Relaxed structures from a DFT study of the reaction N-H* + AlBr3 → N-AlBr2* + HBr (first ligand exchange) on β-Si3N4(0001) with 6.0 NH2 and 6.0 NH per nm²

They can include metastable forms, forms that only their symmetry keeps from distorting, and reference structures, such as a clean host or a free molecule. Many lattices were held, and may come from another functional. Learned potentials proposed many of the starting structures, and made any amorphous part.

A slab (1 Al, 2 Br, 44 H, 69 N and 45 Si atoms), relaxed in r2SCAN+rVV10 with the first 60 atoms held:
161
Lattice="13.1581 0 0 -6.5791 11.3953 0 0 0 25" pbc="T T F"
H 10.907 0.976 6
H 6.859 1.361 6
H 1.971 1.461 6
H 4.328 4.775 6
H 0.28 5.159 6
H 8.55 5.26 6
H -2.251 8.573 6
H 6.859 8.958 6
H 1.971 9.058 6
H 4.546 1.866 6.36
H -0.657 2.727 6.36
H 9.268 3.005 6.359
H -2.033 5.664 6.36
H 5.922 6.525 6.36
H 2.69 6.803 6.359
H 4.546 9.463 6.36
H -0.657 10.323 6.36
H -3.89 10.602 6.359
N 8.772 0 7.197
Si 10.487 0.212 7.197
Si 7.731 1.378 7.197
Si 1.52 2.207 7.197
N -0.203 2.392 7.197
N 4.609 2.426 7.197
N 8.752 2.779 7.197
N 2.193 3.798 7.197
Si 3.908 4.011 7.197
Si 1.152 5.177 7.197
Si 8.099 6.006 7.197
N -1.97 6.225 7.197
N 6.376 6.19 7.197
N 2.173 6.577 7.197
N -4.386 7.597 7.197
Si -2.672 7.809 7.197
Si 7.731 8.975 7.197
Si 1.52 9.804 7.197
N -0.203 9.989 7.197
N 4.609 10.023 7.197
N -4.406 10.375 7.197
N 4.386 0 8.649
N 10.985 1.02 8.649
N 1.97 1.372 8.649
N 6.782 1.406 8.649
Si 5.059 1.591 8.649
Si -1.152 2.42 8.649
Si 9.251 3.586 8.649
N -2.193 3.798 8.649
N 4.406 4.818 8.649
N 0.203 5.205 8.649
N 8.549 5.171 8.649
Si -1.52 5.39 8.649
Si 5.427 6.218 8.649
Si 2.672 7.384 8.649
N 4.386 7.597 8.649
N -2.173 8.617 8.649
N 1.97 8.969 8.649
N 6.782 9.003 8.649
Si 5.059 9.188 8.649
Si -1.152 10.017 8.649
Si -3.908 11.183 8.649
Si 10.491 0.199 10.104
Si 7.737 1.385 10.103
Si 1.504 2.21 10.106
N -0.224 2.398 10.104
N 4.613 2.41 10.089
N 8.762 2.787 10.093
N 2.188 3.804 10.14
Si 3.916 3.996 10.102
Si 1.162 5.197 10.102
Si 8.087 6.005 10.1
N -1.958 6.208 10.101
N 6.365 6.18 10.089
N 2.187 6.592 10.093
N -4.386 7.595 10.123
Si -2.667 7.795 10.096
Si 7.741 8.99 10.1
Si 1.503 9.802 10.111
N -0.22 9.988 10.089
N 4.62 10.013 10.094
N -4.408 10.398 10.095
N 2.193 11.391 10.133
Si 5.071 1.573 11.544
Si 5.423 6.194 11.549
Si 2.704 7.425 11.531
N -2.167 8.594 11.542
Si 5.091 9.186 11.549
Si -1.175 10.009 11.542
N 10.983 0.993 11.569
N 1.942 1.395 11.569
N 6.792 1.409 11.552
Si -1.173 2.402 11.562
Si 9.24 3.592 11.557
N 4.416 4.788 11.555
N 8.54 5.172 11.552
N 0.228 5.261 11.586
Si -1.508 5.389 11.567
N 4.414 7.6 11.613
N 1.939 8.963 11.568
N 6.803 9.023 11.553
Si -3.928 11.208 11.562
N -2.209 11.391 11.627
N -2.195 3.801 11.658
N -0.156 2.441 12.937
N 4.537 2.428 12.913
N 8.75 2.694 12.928
N 6.43 6.219 12.925
N 2.298 6.529 12.921
N -0.179 10.026 12.914
N 4.556 10.027 12.937
N -4.422 10.335 12.942
Si 10.455 0.198 13.026
Si 7.712 1.33 13.026
Si 1.536 2.221 13.045
Si 3.924 4.008 13.032
Si 1.233 5.213 12.992
Si 8.116 6.008 13.01
N -2.01 6.252 12.974
Si -2.691 7.849 13.011
Si 7.723 8.962 13.021
Si 1.5 9.75 13.068
N 2.192 3.82 13.225
N 8.772 7.594 13.155
N 2.178 11.355 13.2
H 3.113 6.432 13.533
H 4.176 1.798 13.628
H 9.484 2.69 13.634
H -2.551 5.631 13.589
H 6.086 6.889 13.614
H 4.18 9.38 13.63
H -3.655 10.27 13.618
H -0.53 10.678 13.615
H -0.648 2.786 13.753
H -0.597 6.077 14.132
N 10.935 1.078 14.444
N 6.709 1.286 14.422
N 4.438 4.85 14.405
N 8.707 5.178 14.405
N -2.308 8.807 14.379
N 6.727 8.862 14.423
N 2.063 1.401 14.452
H 5.397 5.126 14.53
N 0.341 5.756 14.469
N 1.864 8.86 14.49
H 1.817 0.435 14.606
H 6.07 2.049 14.599
H 8.372 4.24 14.578
H -1.34 9.038 14.551
H 6.058 9.597 14.601
H 11.922 1.059 14.672
H 3.888 4.901 15.25
H 0.167 5.067 15.2
H -2.703 8.46 15.245
H 2.036 9.539 15.233
H 10.395 0.83 15.264
H 7.136 0.949 15.273
H 2.164 1.931 15.305
H 8.729 5.724 15.257
Al 1.247 7.336 15.306
H 7.196 8.578 15.273
Br 2.836 6.443 16.751
Br -0.414 7.872 16.886
